Simulation summary

With HSE06 on r2SCAN geometries, we obtain for B on Ga's site at the As core of the perfect 60° dislocation in gallium arsenide (space group F-43m, cubic) (Burgers vector 1/2⟨110⟩, line along ⟨110⟩, glide plane (111), core structure: glide set, with a 5/7 ring and a single period, one defect per 16.0 Å of line) (remark: the same calculation in r2SCAN missed its lab check in Si) a defect–dislocation binding energy at E$_F$ = E$_V$ + 0.17 eV, positive for attraction of 0.65 eV and a defect–dislocation binding energy at E$_F$ = E$_V$ + 1.08 eV, positive for attraction of 0.65 eV.

With DFT (r2SCAN), we obtain for Cd_In at the In core of the 30° Shockley partial dislocation in indium phosphide (space group F-43m, cubic) (Burgers vector 1/6⟨112⟩, line along ⟨110⟩, glide plane (111), core structure: glide set, with its core atoms paired along the line, one defect per 16.7 Å of line) (remark: this method missed its lab check in Si; includes the potential of a charged line, which depends on the cell) a defect–dislocation binding energy at E$_F$ = E$_V$ + 0.56 eV, positive for attraction of 0.87 eV and a defect–dislocation binding energy at E$_F$ = E$_V$ + 1.01 eV, positive for attraction of 0.02 eV.

With DFT (PBEsol), we obtain for Ar on Pt's site at the 1/2⟨110⟩ 60° dislocation in Pt (space group Fm-3m) (Burgers vector 1/2⟨110⟩, line along ⟨110⟩, glide plane (111), one defect per 8.3 Å of line) (remark: the same calculation in r2SCAN missed its lab check in other metals) an E$_b$ to the dislocation, positive if attractive of 1.31 eV.

Calculations on Zn interstitial at the Sb-core 90° Shockley partial dislocation in gallium antimonide (space group F-43m, cubic) (Burgers vector 1/6⟨112⟩, line along ⟨110⟩, glide plane (111), core structure: glide set, with the double-period reconstruction, one defect per 17.3 Å of line) with DFT (r2SCAN) (remark: this method missed its lab check in Si; the core shifts or is rebuilt, so it depends on the defects' spacing) yield an E$_b$ to the dislocation (q = 0, E$_b$ > 0 attractive) of 0.76 eV.

Calculations on Ru_Si at a 60-degree perfect dislocation in silicon (space group Fd-3m, cubic) (Burgers vector 1/2⟨110⟩, line along ⟨110⟩, glide plane (111), core structure: glide set, with a 5/7 ring and its core atoms paired along the line, one defect per 15.4 Å of line) with DFT (r2SCAN) (remark: this method missed its lab check; the clean dislocation would itself be charged) yield an E$_b$ to the dislocation (q = 0, E$_b$ > 0 attractive) of 0.65 eV.

With RPBE on PBEsol geometries, we obtain for the niobium vacancy at the screw dislocation with b = 1/2⟨111⟩ in niobium (space group Im-3m, cubic) (Burgers vector 1/2⟨111⟩, line along ⟨111⟩, one defect per 8.5 Å of line) (remark: the same calculation in r2SCAN missed its lab check in other metals) an E$_b$ to the dislocation, positive if attractive of 0.51 eV.

With dielectric-dependent r2SCAN hybrid on r2SCAN geometries, we obtain for Cu_Zn at the S core of the 30° Shockley partial dislocation in zinc sulfide (space group F-43m, cubic) (Burgers vector 1/6⟨112⟩, line along ⟨110⟩, glide plane (111), core structure: glide set, unreconstructed, one defect per 15.2 Å of line) (remark: the same calculation in r2SCAN missed its lab check in Si; only the best place tried, as it's hardly bound or is repelled; includes the potential of a charged line, which depends on the cell) a binding energy to the dislocation (positive = attractive) for a mid-gap Fermi level, charge state +1 at the core and -1 in the bulk of -0.26 eV.

Calculations on W on Si's site at the C core of the basal 90° Shockley partial in SiC (space group P63mc) (4H polytype, Burgers vector 1/3⟨1-100⟩, line along ⟨11-20⟩, glide plane (0001), core structure: glide set, with the double-period reconstruction, one defect per 12.3 Å of line) with DFT (r2SCAN) (remark: this method missed its lab check in Si) yield a defect–dislocation binding energy at E$_F$ = E$_V$ + 0.48 eV, positive for attraction of 1.17 eV and a defect–dislocation binding energy at E$_F$ = E$_V$ + 2.4 eV, positive for attraction of 2.88 eV.

With DFT (r2SCAN), we obtain for Ti on Ge's site at the 90° Shockley partial in Ge (space group Fd-3m) (Burgers vector 1/6⟨112⟩, line along ⟨110⟩, glide plane (111), core structure: glide set, with the single-period reconstruction, one defect per 16.1 Å of line) (remark: this method missed its lab check in Si; the clean core has a lower form, which was corrected for) a binding energy to the dislocation (positive = attractive) for a mid-gap Fermi level, charge state 0 at the core and -1 in the bulk of 1.37 eV, an E$_b$ to the dislocation (q = 0, E$_b$ > 0 attractive) of 1.18 eV and an E$_b$ to the dislocation (q = -1, E$_b$ > 0 attractive) of 1.38 eV.

With r2SCAN on PBEsol geometries, we obtain for Sn on Ag's site at the 1/2⟨110⟩ edge dislocation in Ag (space group Fm-3m) (Burgers vector 1/2⟨110⟩, line along ⟨112⟩, glide plane (111), one defect per 9.9 Å of line) (remark: this method missed its lab check) an E$_b$ to the dislocation, positive if attractive of 0.16 eV.

Calculations on substitutional S on the Ta site at the 1/2⟨111⟩ 71° mixed dislocation in tantalum (space group Im-3m, cubic) (Burgers vector 1/2⟨111⟩, line along ⟨111⟩, glide plane (110), one defect per 8.5 Å of line) with RPBE on PBEsol geometries (remark: the same calculation in r2SCAN missed its lab check) yield an E$_b$ to the dislocation, positive if attractive of 1.69 eV.

Calculations on B_Al at the As core of the 30° Shockley partial dislocation in aluminum arsenide (space group F-43m, cubic) (Burgers vector 1/6⟨112⟩, line along ⟨110⟩, glide plane (111), core structure: glide set, with its core atoms paired along the line, one defect per 16.1 Å of line) with DFT (r2SCAN) (remark: this method missed its lab check in Si) yield an E$_b$ to the dislocation (q = 0, E$_b$ > 0 attractive) of 0.31 eV.

Calculations on O interstitial at an a-type TED in gallium nitride (space group P6$_3$mc, hexagonal) (Burgers vector 1/3⟨11-20⟩, line along [0001], glide plane (1-100), core structure: 8 ring, one defect per 10.4 Å of line) with DFT (r2SCAN) (remark: this method missed its lab check in Si; the clean core has a lower form, which was corrected for; the core shifts or is rebuilt, so it depends on the defects' spacing) yield a defect–dislocation binding energy at E$_F$ = E$_V$ + 0.5 eV, positive for attraction of 4.14 eV and a defect–dislocation binding energy at E$_F$ = E$_V$ + 2.03 eV, positive for attraction of 5.13 eV.

Calculations on Zn_Al at the P core of the 30° Shockley partial dislocation in aluminum phosphide (space group F-43m, cubic) (Burgers vector 1/6⟨112⟩, line along ⟨110⟩, glide plane (111), core structure: glide set, with its core atoms paired along the line, one defect per 15.5 Å of line) with HSE06 on r2SCAN geometries (remark: the same calculation in r2SCAN missed its lab check in Si; includes the potential of a charged line, which depends on the cell) yield an E$_b$ to the dislocation (q = -1, E$_b$ > 0 attractive) of 0.46 eV.

With HSE06 on r2SCAN geometries, we obtain for Si_B at the perfect screw dislocation in boron nitride (space group F-43m, cubic) (Burgers vector 1/2⟨110⟩, line along ⟨110⟩, lowest core structure found, one defect per 10.2 Å of line) (remark: the same calculation in r2SCAN missed its lab check in Si) a defect–dislocation binding energy at E$_F$ = E$_V$ + 1.71 eV, positive for attraction of 1.01 eV and a defect–dislocation binding energy at E$_F$ = E$_V$ + 4.51 eV, positive for attraction of 2.83 eV.

Calculations on V_Se at the Zn core of the 30° Shockley partial dislocation in zinc selenide (space group F-43m, cubic) (Burgers vector 1/6⟨112⟩, line along ⟨110⟩, glide plane (111), core structure: glide set, unreconstructed, one defect per 16.0 Å of line) with HSE06 on r2SCAN geometries (remark: the same calculation in r2SCAN missed its lab check in Si) yield a defect–dislocation binding energy at E$_F$ = E$_V$ + 0.62 eV, positive for attraction of -0.48 eV and a defect–dislocation binding energy at E$_F$ = E$_V$ + 2 eV, positive for attraction of 1.59 eV.